LaPd2F8 (lanthanum palladium fluoride) (C2/m, No. 12), nickel-on-palladium substitution (NiPd), 1 in every 6 substituted / r2SCAN meta-GGA (remark: doubtful: the cells may be in different spin or electronic states, so their differences needn't come from the stated change) / electronic DOS in a window of about ±0.4 eV centered on the Fermi energy 0.209 states/eV per atom
Rh-Pt compound RhPt4 (I4/m, No. 87), (110) slab, t_film = 4.4 Å / r2SCAN meta-GGA / electronic DOS in a window of about ±0.2 eV centered on the Fermi energy 2.009 states/eV per atom
cinnabar-type HgTe, molybdenum-on-mercury substitution (MoHg), 1 in every 12 substituted / CAM-B3LYP (remark: doubtful) / cell spin magnetic moment 2 μ_B
TiB (Cmcm), (100) surface, 4.9 Å film / r2SCAN meta-GGA / avg. NN distance r_NN 2.018 angstrom / slab thickness between the outermost nuclei 3.184 angstrom / shortest interatomic distance d_min 1.718 angstrom
ZrTiAs2 (zirconium titanium arsenide) (P-3m1, No. 164), (11-20) slab, t_film = 7.4 Å / SG4 / electronic DOS in a window of about ±0.2 eV centered on the Fermi energy 0.743 states/eV per atom
PtPdCu6 (P4/mmm), neutral Pt vacancy, 32-atom cell, from the pure elements / r2SCAN+SOC (remark: doubtful: it includes the strain energy of another functional's geometry) / formation enthalpy 1.92 eV
KAsS3 (P2_1, No. 4), neutral sulfur on the arsenic site (SAs), 30-atom host supercell, chemical potentials taken from the elemental phases / DFT-LDA (remark: doubtful: it includes the strain energy of another functional's geometry) / formation enthalpy 1.02 eV
Ir-Pt-Sn compound IrPt2Sn4 (R-3m, No. 166) / DFT (PBEsol) / cell volume per atom 20.8 Å3/atom
Cs2Li3At5(010) surface (C2/m, No. 12), t_film = 7.2 Å / HSE06 hybrid DFT / avg. NN distance r_NN 3.014 angstrom / slab thickness between the outermost nuclei 5.365 angstrom / shortest interatomic distance d_min 2.702 angstrom
Ga4NP2Sb (Pmm2, No. 25) / WC / electronic DOS in a window of about ±0.4 eV centered on the Fermi energy 0.151 states/eV per atom
Mn-Fe-Co compound Mn5FeCo4 (P4/mmm, No. 123) / DFT (PBEsol) / magnetic moment 1.89 μB per atom
Sc-Sn compound Sc3Sn5 (P-62m, No. 189) / PET-OMAD-S (machine-learned potential) / cell volume per atom 23.2 Å3/atom
ScOBr (Pmmn, No. 59), atomically thin sheet, 1 ML / HSEsol / CBM effective mass 1.03 m₀
HfNiGe (hafnium nickel germanide) (Pnma, No. 62), (100) slab, t_film = 6.4 Å / r2SCAN meta-GGA / electronic DOS in a window of about ±0.2 eV centered on the Fermi energy 0.536 states/eV per atom
Cu-Ni-In compound CuNi2In (Cmcm, No. 63) / SevenNet-l3i5 (machine-learned potential) / formation energy -0.08 eV per atom
Sc-Ag-Ga compound Sc2AgGa (P4/mmm, No. 123), neutral silver on the scandium site (AgSc), periodic cell with 32 atoms / vdW-DF2 / electronic DOS in a window of about ±0.4 eV centered on the Fermi energy 0.817 states/eV per atom